First-principles data

We ran HSE06 + spin-orbit coupling on electrons in the conduction band of LaO12Sc4Y3 (Pm) and found that its thermopower at 600 K for a doping level of 1e+18 cm⁻³ is -729 μV/K, its thermopower at 600 K for a doping level of 1e+19 cm⁻³ is -531 μV/K, its thermopower at 600 K for a doping level of 1e+20 cm⁻³ is -334 μV/K and its thermopower at 600 K for a doping level of 1e+21 cm⁻³ is -153 μV/K.

We ran r2SCAN on Hf2In5 (P4/mbm) and found that its temperature coefficient of resistivity at room temperature is 0.35 % per K, its ρ(77 K) is 5.8 μΩ·cm, its ρ_wire (8 nm, 300 K, best of three axes) is 22 μΩ·cm, its current-weighted average electron MFP ⟨ℓ⟩ at room temperature is 7.4 nm, its transport relaxation time τtr (Drude model, 300 K) is 14 fs and its electron thermal conductivity ke at room temperature (WF law) is 24 W/m-K.

When GaIr2SbTa2 (I-42d) is calculated with r2SCAN (remark: signs depend on the cell's orientation), the second-order NLO tensor element d14 is -66.3 pm/V.

When free holes in GaP3Sr3 (Cmce) is calculated with HSE06 + spin-orbit coupling, the maximum power factor per unit relaxation time (PF/τ) at room temperature is 7.6 ×10¹⁰ W/(m K² s), the maximum power factor per unit relaxation time (PF/τ) at 600 K is 20 ×10¹⁰ W/(m K² s) and the maximum power factor per unit relaxation time (PF/τ) at 900 K is 29 ×10¹⁰ W/(m K² s).

We ran r2SCAN on SrO2 (Pnma) and found that its ⟨ħω_LO⟩ is 47 meV.

When AgCN (R3m) is calculated with r2SCAN and r2SCAN+rVV10, the ε(0) is 6. Experiment gives it a static permittivity of 5.6 (293 K, at 10 kHz).

When CuO2Rh (P63/mmc) is calculated with r2SCAN, the per-axis rms displacement of Cu atoms from equilibrium at 0 K is 0.049 Å, the per-axis rms displacement of Rh atoms from equilibrium at 0 K is 0.029 Å and the per-axis rms displacement of O atoms from equilibrium at 0 K is 0.049 Å.

We ran r2SCAN + spin-orbit coupling on electrons in the conduction band of B2Li3O6Sc (P21/c) and found that its maximum power factor per unit relaxation time (PF/τ) at room temperature is 9.7 ×10¹⁰ W/(m K² s), its maximum power factor per unit relaxation time (PF/τ) at 600 K is 14 ×10¹⁰ W/(m K² s) and its maximum power factor per unit relaxation time (PF/τ) at 900 K is 14 ×10¹⁰ W/(m K² s).

We ran r2SCAN+rVV10 and r2SCAN on GeF2 (P212121) and found that its largest squared electromechanical coupling factor for thickness-shear vibration is 7.3 %, its maximum effective transverse piezoelectric stress constant of a clamped thin film is 0.56 C/m2 and its largest piezoelectric energy harvesting (PEH) figure of merit is 1.6 GPa.

We ran r2SCAN + spin-orbit coupling on electrons in the conduction band of Cu2O2Se2Sr2Zn (I4/mmm) and found that its thermopower at 900 K for a doping level of 1e+18 cm⁻³ is -424 μV/K, its thermopower at 900 K for a doping level of 1e+19 cm⁻³ is -234 μV/K and its thermopower at 900 K for a doping level of 1e+20 cm⁻³ is -87 μV/K.

When B4Ir5 (P63/mmc) is calculated with r2SCAN (remark: without LO-TO splitting), the highest phonon wavenumber at q = 0 (without LO–TO splitting) is 555 cm⁻¹.

We ran r2SCAN on ThCr2Si2-type As2BaRh2 and found that its per-axis rms displacement of Ba atoms from equilibrium at 0 K is 0.041 Å, its per-axis rms displacement of Rh atoms from equilibrium at 0 K is 0.037 Å and its per-axis rms displacement of As atoms from equilibrium at 0 K is 0.040 Å.